Q: What does r2SCAN+U+rVV10 shifted to the HSE06 gap give for Cr3SBr4Cl3 in P3m1?
A: The E_onset (direct absorption, α = 1/μm) is 2.84 eV, the computed onset–gap separation (E_onset − E_gap) is 0.11 eV, the E_onset (direct absorption, α = 10/μm) is 2.94 eV, the coefficient of direct absorption for 589 nm light is 0.00 per μm and the maximum theoretical PV efficiency for a 0.5-micrometer-thick absorber (direct absorption only) is 6.2 %.

Q: What does r2SCAN shifted to the HSE06 gap give for LaZrTa3O11 in C2?
A: The E_onset (direct absorption, α = 1/μm) is 5.23 eV, the computed onset–gap separation (E_onset − E_gap) is 0.26 eV, the E_onset (direct absorption, α = 10/μm) is 5.48 eV, the coefficient of direct absorption for 589 nm light is 0.00 per μm and the maximum theoretical PV efficiency for a 0.5-micrometer-thick absorber (direct absorption only) is 0.0 %.

Task: estimate the r2SCAN+rVV10 shifted to the HSE06 gap result for SrCaY4S8 in R3m.
Answer: E_onset (direct absorption, α = 1/μm) 3.79 eV, computed onset–gap separation (E_onset − E_gap) 0.33 eV, E_onset (direct absorption, α = 10/μm) 4.07 eV, coefficient of direct absorption for 589 nm light 0.00 per μm and maximum theoretical PV efficiency for a 0.5-micrometer-thick absorber (direct absorption only) 0.4 %

Task: estimate the r2SCAN shifted to the HSE06 gap result for Na4UO5 in I4/m.
Answer: E_onset (direct absorption, α = 1/μm) 4.52 eV, computed onset–gap separation (E_onset − E_gap) 0.42 eV, E_onset (direct absorption, α = 10/μm) 4.99 eV, coefficient of direct absorption for 589 nm light 0.00 per μm and maximum theoretical PV efficiency for a 0.5-micrometer-thick absorber (direct absorption only) 0.0 %

Q: What does r2SCAN+rVV10 shifted to the HSE06 gap give for C16H19BrN2O in P-1?
A: The E_onset (direct absorption, α = 1/μm) is 4.28 eV, the computed onset–gap separation (E_onset − E_gap) is 0.06 eV, the E_onset (direct absorption, α = 10/μm) is 4.29 eV, the coefficient of direct absorption for 589 nm light is 0.00 per μm and the maximum theoretical PV efficiency for a 0.5-micrometer-thick absorber (direct absorption only) is 0.0 %.

Task: estimate the r2SCAN shifted to the HSE06 gap result for Sb6O13 in Imm2.
Answer: E_onset (direct absorption, α = 1/μm) 4.09 eV, computed onset–gap separation (E_onset − E_gap) 0.87 eV, E_onset (direct absorption, α = 10/μm) 4.91 eV, coefficient of direct absorption for 589 nm light 0.00 per μm and maximum theoretical PV efficiency for a 0.5-micrometer-thick absorber (direct absorption only) 0.1 %

Task: estimate the r2SCAN shifted to the HSE06 gap result for ZnBaOSe in P3m1.
Answer: E_onset (direct absorption, α = 1/μm) 2.97 eV, computed onset–gap separation (E_onset − E_gap) 0.02 eV, E_onset (direct absorption, α = 10/μm) 3.64 eV, coefficient of direct absorption for 589 nm light 0.00 per μm and maximum theoretical PV efficiency for a 0.5-micrometer-thick absorber (direct absorption only) 4.9 %

Task: estimate the r2SCAN+U shifted to the HSE06 gap result for Cr2Al4Zn3O12 in C2/m.
Answer: E_onset (direct absorption, α = 1/μm) 5.63 eV, computed onset–gap separation (E_onset − E_gap) 0.45 eV, E_onset (direct absorption, α = 10/μm) 6.43 eV, coefficient of direct absorption for 589 nm light 0.00 per μm and maximum theoretical PV efficiency for a 0.5-micrometer-thick absorber (direct absorption only) 0.0 %

Task: estimate the r2SCAN+rVV10 shifted to the HSE06 gap result for C4H6O4 in P21/c.
Answer: E_onset (direct absorption, α = 1/μm) 7.14 eV, computed onset–gap separation (E_onset − E_gap) 0.10 eV, E_onset (direct absorption, α = 10/μm) 8.16 eV, coefficient of direct absorption for 589 nm light 0.00 per μm and maximum theoretical PV efficiency for a 0.5-micrometer-thick absorber (direct absorption only) 0.0 %

Q: What does r2SCAN shifted to the HSE06 gap give for Cs2PbF4 in I4/mmm?
A: The E_onset (direct absorption, α = 1/μm) is 4.54 eV, the computed onset–gap separation (E_onset − E_gap) is 0.01 eV, the E_onset (direct absorption, α = 10/μm) is 4.87 eV, the coefficient of direct absorption for 589 nm light is 0.00 per μm and the maximum theoretical PV efficiency for a 0.5-micrometer-thick absorber (direct absorption only) is 0.0 %.

Q: What does r2SCAN+U shifted to the HSE06 gap give for CrKH2F6 in C2/c?
A: The E_onset (direct absorption, α = 1/μm) is 5.69 eV, the computed onset–gap separation (E_onset − E_gap) is 0.31 eV, the E_onset (direct absorption, α = 10/μm) is 8.26 eV, the coefficient of direct absorption for 589 nm light is 0.00 per μm and the maximum theoretical PV efficiency for a 0.5-micrometer-thick absorber (direct absorption only) is 0.0 %.

Task: estimate the r2SCAN shifted to the HSE06 gap result for Mo2GdSbO9 in C2/c.
Answer: E_onset (direct absorption, α = 1/μm) 4.35 eV, computed onset–gap separation (E_onset − E_gap) 0.12 eV, E_onset (direct absorption, α = 10/μm) 4.56 eV, coefficient of direct absorption for 589 nm light 0.00 per μm and maximum theoretical PV efficiency for a 0.5-micrometer-thick absorber (direct absorption only) 0.0 %

Q: What does r2SCAN+U shifted to the HSE06 gap give for Al4Mn13Sb2Si2O28 in C2/m?
A: The E_onset (direct absorption, α = 1/μm) is 3.81 eV, the computed onset–gap separation (E_onset − E_gap) is 0.93 eV, the E_onset (direct absorption, α = 10/μm) is 5.55 eV, the coefficient of direct absorption for 589 nm light is 0.00 per μm and the maximum theoretical PV efficiency for a 0.5-micrometer-thick absorber (direct absorption only) is 0.8 %.

Q: What does r2SCAN shifted to the HSE06 gap give for WNb12O33 in C2?
A: The E_onset (direct absorption, α = 1/μm) is 4.12 eV, the computed onset–gap separation (E_onset − E_gap) is 0.68 eV, the E_onset (direct absorption, α = 10/μm) is 4.50 eV, the coefficient of direct absorption for 589 nm light is 0.00 per μm and the maximum theoretical PV efficiency for a 0.5-micrometer-thick absorber (direct absorption only) is 0.1 %.

Task: estimate the r2SCAN shifted to the HSE06 gap result for K3BF6 in Cmc21.
Answer: E_onset (direct absorption, α = 1/μm) 7.88 eV, computed onset–gap separation (E_onset − E_gap) 0.09 eV, E_onset (direct absorption, α = 10/μm) 10.11 eV, coefficient of direct absorption for 589 nm light 0.00 per μm and maximum theoretical PV efficiency for a 0.5-micrometer-thick absorber (direct absorption only) 0.0 %

Q: What does r2SCAN shifted to the HSE06 gap give for SrBaF4 in I41/amd?
A: The E_onset (direct absorption, α = 1/μm) is 8.94 eV, the computed onset–gap separation (E_onset − E_gap) is 0.18 eV, the E_onset (direct absorption, α = 10/μm) is 9.52 eV, the coefficient of direct absorption for 589 nm light is 0.00 per μm and the maximum theoretical PV efficiency for a 0.5-micrometer-thick absorber (direct absorption only) is 0.0 %.

Task: estimate the r2SCAN+U shifted to the HSE06 gap result for KFe(HSO4)(SO4)·2H2O in P1.
Answer: E_onset (direct absorption, α = 1/μm) 6.27 eV, computed onset–gap separation (E_onset − E_gap) 2.01 eV, E_onset (direct absorption, α = 10/μm) 7.29 eV, coefficient of direct absorption for 589 nm light 0.00 per μm and maximum theoretical PV efficiency for a 0.5-micrometer-thick absorber (direct absorption only) 0.0 %

Task: estimate the r2SCAN shifted to the HSE06 gap result for RhScO3 in Cmcm.
Answer: E_onset (direct absorption, α = 1/μm) 3.57 eV, computed onset–gap separation (E_onset − E_gap) 0.27 eV, E_onset (direct absorption, α = 10/μm) 3.78 eV, coefficient of direct absorption for 589 nm light 0.00 per μm and maximum theoretical PV efficiency for a 0.5-micrometer-thick absorber (direct absorption only) 1.0 %

Q: What does r2SCAN shifted to the HSE06 gap give for TiSmO3Cl in C2/m (remark: 4f levels left out)?
A: The E_onset (direct absorption, α = 1/μm) is 5.00 eV, the computed onset–gap separation (E_onset − E_gap) is 0.02 eV, the E_onset (direct absorption, α = 10/μm) is 5.37 eV, the coefficient of direct absorption for 589 nm light is 0.00 per μm and the maximum theoretical PV efficiency for a 0.5-micrometer-thick absorber (direct absorption only) is 0.0 %.

Q: What does r2SCAN shifted to the HSE06 gap with spin–orbit coupling give for Bi6HfO16P2 in C2?
A: The E_onset (direct absorption, α = 1/μm) is 3.87 eV, the computed onset–gap separation (E_onset − E_gap) is 0.10 eV, the E_onset (direct absorption, α = 10/μm) is 4.52 eV, the coefficient of direct absorption for 589 nm light is 0.00 per μm and the maximum theoretical PV efficiency for a 0.5-micrometer-thick absorber (direct absorption only) is 0.1 %.

Q: What does r2SCAN shifted to the HSE06 gap give for calcium metaniobate in C2/m?
A: The E_onset (direct absorption, α = 1/μm) is 5.64 eV, the computed onset–gap separation (E_onset − E_gap) is 0.37 eV, the E_onset (direct absorption, α = 10/μm) is 5.91 eV, the coefficient of direct absorption for 589 nm light is 0.00 per μm and the maximum theoretical PV efficiency for a 0.5-micrometer-thick absorber (direct absorption only) is 0.0 %.

Q: What does r2SCAN shifted to the HSE06 gap give for Rb2AgBF6 in P1?
A: The E_onset (direct absorption, α = 1/μm) is 5.68 eV, the computed onset–gap separation (E_onset − E_gap) is 0.66 eV, the E_onset (direct absorption, α = 10/μm) is 7.65 eV, the coefficient of direct absorption for 589 nm light is 0.00 per μm and the maximum theoretical PV efficiency for a 0.5-micrometer-thick absorber (direct absorption only) is 0.0 %.

Q: What does r2SCAN shifted to the HSE06 gap give for Cm2O3 in P-3m1?
A: The E_onset (direct absorption, α = 1/μm) is 4.55 eV, the computed onset–gap separation (E_onset − E_gap) is 0.24 eV, the E_onset (direct absorption, α = 10/μm) is 4.82 eV, the coefficient of direct absorption for 589 nm light is 0.00 per μm and the maximum theoretical PV efficiency for a 0.5-micrometer-thick absorber (direct absorption only) is 0.0 %.

Task: estimate the r2SCAN shifted to the HSE06 gap result for Cs2SnAs2O6 in P-3m1.
Answer: E_onset (direct absorption, α = 1/μm) 4.32 eV, computed onset–gap separation (E_onset − E_gap) 0.62 eV, E_onset (direct absorption, α = 10/μm) 5.14 eV, coefficient of direct absorption for 589 nm light 0.00 per μm and maximum theoretical PV efficiency for a 0.5-micrometer-thick absorber (direct absorption only) 0.0 %

Task: estimate the r2SCAN+rVV10 shifted to the HSE06 gap result for C24H16Cl4Cu2FeN8 in P-1.
Answer: E_onset (direct absorption, α = 1/μm) 3.13 eV, computed onset–gap separation (E_onset − E_gap) 0.07 eV, E_onset (direct absorption, α = 10/μm) 3.41 eV, coefficient of direct absorption for 589 nm light 0.00 per μm and maximum theoretical PV efficiency for a 0.5-micrometer-thick absorber (direct absorption only) 2.8 %

Q: What does r2SCAN+rVV10 shifted to the HSE06 gap give for C12H10Cl2N2 in P21/c?
A: The E_onset (direct absorption, α = 1/μm) is 4.03 eV, the computed onset–gap separation (E_onset − E_gap) is 0.00 eV, the E_onset (direct absorption, α = 10/μm) is 4.07 eV, the coefficient of direct absorption for 589 nm light is 0.00 per μm and the maximum theoretical PV efficiency for a 0.5-micrometer-thick absorber (direct absorption only) is 0.0 %.

Task: estimate the r2SCAN shifted to the HSE06 gap result for Rb2BaNb2O7 in C2/m.
Answer: E_onset (direct absorption, α = 1/μm) 4.29 eV, computed onset–gap separation (E_onset − E_gap) 1.15 eV, E_onset (direct absorption, α = 10/μm) 4.47 eV, coefficient of direct absorption for 589 nm light 0.00 per μm and maximum theoretical PV efficiency for a 0.5-micrometer-thick absorber (direct absorption only) 0.2 %

Q: What does r2SCAN+rVV10 shifted to the HSE06 gap give for HgAc2O2S2 in P-3m1?
A: The E_onset (direct absorption, α = 1/μm) is 3.48 eV, the computed onset–gap separation (E_onset − E_gap) is 0.60 eV, the E_onset (direct absorption, α = 10/μm) is 4.55 eV, the coefficient of direct absorption for 589 nm light is 0.00 per μm and the maximum theoretical PV efficiency for a 0.5-micrometer-thick absorber (direct absorption only) is 1.6 %.

Task: estimate the r2SCAN shifted to the HSE06 gap result for Cs2BiWO8P in Ibca.
Answer: E_onset (direct absorption, α = 1/μm) 5.48 eV, computed onset–gap separation (E_onset − E_gap) 0.23 eV, E_onset (direct absorption, α = 10/μm) 5.72 eV, coefficient of direct absorption for 589 nm light 0.00 per μm and maximum theoretical PV efficiency for a 0.5-micrometer-thick absorber (direct absorption only) 0.0 %

Task: estimate the r2SCAN+rVV10 shifted to the HSE06 gap result for C8H7NO2S in P21/c.
Answer: E_onset (direct absorption, α = 1/μm) 4.42 eV, computed onset–gap separation (E_onset − E_gap) 0.00 eV, E_onset (direct absorption, α = 10/μm) 4.53 eV, coefficient of direct absorption for 589 nm light 0.00 per μm and maximum theoretical PV efficiency for a 0.5-micrometer-thick absorber (direct absorption only) 0.0 %

Task: estimate the r2SCAN shifted to the HSE06 gap result for WLa2O6 in Pbca.
Answer: E_onset (direct absorption, α = 1/μm) 4.57 eV, computed onset–gap separation (E_onset − E_gap) 0.18 eV, E_onset (direct absorption, α = 10/μm) 5.11 eV, coefficient of direct absorption for 589 nm light 0.00 per μm and maximum theoretical PV efficiency for a 0.5-micrometer-thick absorber (direct absorption only) 0.0 %

Task: estimate the r2SCAN shifted to the HSE06 gap result for Zr5Na4O12 in P-3m1.
Answer: E_onset (direct absorption, α = 1/μm) 4.96 eV, computed onset–gap separation (E_onset − E_gap) 0.96 eV, E_onset (direct absorption, α = 10/μm) 5.93 eV, coefficient of direct absorption for 589 nm light 0.00 per μm and maximum theoretical PV efficiency for a 0.5-micrometer-thick absorber (direct absorption only) 0.0 %